crystal & symmetry & case & functional & result \\
\hline
CaTi$_2$O$_4$ & #63 & - & revPBE & computed E$_{gap}$ 0.00 eV \\
ordered Cd$_{0.5}$Zn$_{0.5}$S & - & (11-20) film, approximately 8 Å thick, indexed in the ordered unit cell, with Te on the outermost S sites & HSE06@PBE & electron affinity (EA) 3.34 eV \\
CsCl-type RuTi & - & Zn-on-Ti substitution (ZnTi), doped with 25% zinc & WC & mean density of states in a window of roughly ±0.4 eV centred on E$_F$ 0.631 states/eV per atom \\
NiAs-type SnCu & P63/mmc & (10-10) surface, 7.1 Å film & PET-OMAD-S (machine-learned potential) & surface energy σ 0.88 J/m² \\
Ta$_2$NbC$_3$ & #164 & neutral interstitial C (C$_{\mathrm{i}}$), pure-element reservoirs, 24-atom supercell & r2SCAN & formation energy 5.44 eV \\
V$_3$Bi$_2$ & #166 & - & r2SCAN & cell volume per atom 19.1 Å3/atom \\
HfTiCSi & #26 & - & optB88-vdW & mean density of states in a window of roughly ±0.4 eV centred on E$_F$ 0.364 states/eV per atom \\
sperrylite (PtAs$_2$) & - & Pd-on-Pt substitution (PdPt), on 1 of 8 sublattice sites & r2SCAN & computed energy separation between the highest filled and lowest empty states 0.086 eV \\